First-principles data

Task: estimate the r2SCAN + SOC result for VPd9In2 (space group P4/mmm, no. 123).
Answer: orbital moments (spins along c, V) 0.015 μB and orbital moments (spins along a, V) 0.014 μB

Q: What does r2SCAN + SOC give for CrPt9Sn2 (space group P4/mmm)?
A: The orbital moments (spins along c, Cr) is 0.138 μB and the orbital moments (spins along [110], Cr) is 0.128 μB.

Task: estimate the r2SCAN + SOC result for FePt3 (space group Cmmm).
Answer: orbital moments (spins along c, Fe) 0.074 μB and orbital moments (spins along b, Fe) 0.068 μB

Task: estimate the r2SCAN + SOC result for Ni2PtCu3 (space group R-3m, no. 166).
Answer: orbital moments (spins along c, Pt) 0.028 μB

Q: What does r2SCAN + SOC give for NaBaCrH6 (space group F-43m)?
A: The orbital moments (spins along c, Cr) is -0.016 μB and the orbital moments (spins along a, Cr) is -0.016 μB.

Task: estimate the r2SCAN + SOC result for Y2MnFe (space group R3m, no. 160).
Answer: orbital moments (spins along c, Mn) 0.002 μB, orbital moments (spins along c, Fe) 0.027 μB and orbital moments (spins along a, Mn) 0.011 μB

Q: What does r2SCAN + SOC give for Hf2CoIr (space group P4/mmm, no. 123)?
A: The orbital moments (spins along c, Ir) is 0.013 μB and the orbital moments (spins along a, Ir) is 0.007 μB.

Q: What does r2SCAN + SOC give for TlFeSe2 (space group C2/m)?
A: The orbital moments (spins along [−0.13 0 1], Fe) is 0.077 μB and the orbital moments (spins along [0.93 0 1], Fe) is 0.072 μB.

Task: estimate the r2SCAN + SOC result for Zr3Co2Al5 (space group P4/mbm, no. 127).
Answer: orbital moments (spins along c, Co) 0.015 μB and orbital moments (spins along a, Co) 0.018 μB

Q: What does r2SCAN + SOC give for Fr4CrTe4 (space group I-42m)?
A: The orbital moments (spins along [110], Cr) is -0.014 μB, the orbital moments (spins along [110], Te) is 0.013 μB, the orbital moments (spins along [1 −1 0], Cr) is -0.014 μB and the orbital moments (spins along [1 −1 0], Te) is 0.013 μB.

Task: estimate the r2SCAN + SOC result for Co2Pt (space group C2/m, no. 12).
Answer: orbital moments (spins along [−0.70 0 1], Pt) 0.089 μB and orbital moments (spins along b, Pt) 0.099 μB

Q: What does r2SCAN + SOC give for MnZnSb (space group P2_1/m, no. 11)?
A: The orbital moments (spins along [−0.09 0 1], Mn) is 0.033 μB and the orbital moments (spins along b, Mn) is 0.026 μB.

Task: estimate the r2SCAN + SOC result for Y6CrSb2 (space group P-62m, no. 189).
Answer: orbital moments (spins along c, Sb) 0.002 μB and orbital moments (spins along a, Sb) 0.003 μB

Q: What does r2SCAN + SOC give for MgMnPt4Al2 (space group R-3m, no. 166)?
A: The orbital moments (spins along c, Mn) is 0.017 μB and the orbital moments (spins along a, Mn) is 0.019 μB.

Task: estimate the r2SCAN + SOC result for MnFeCo6 (space group Amm2, no. 38).
Answer: orbital moments (spins along a, Mn) 0.016 μB, orbital moments (spins along a, Fe) 0.053 μB, orbital moments (spins along b, Mn) 0.015 μB and orbital moments (spins along b, Fe) 0.052 μB

Task: estimate the r2SCAN + SOC result for Rb3CaMn2F9 (space group P-3m1, no. 164).
Answer: orbital moments (spins along c, Mn) 0.002 μB and orbital moments (spins along a, Mn) 0.002 μB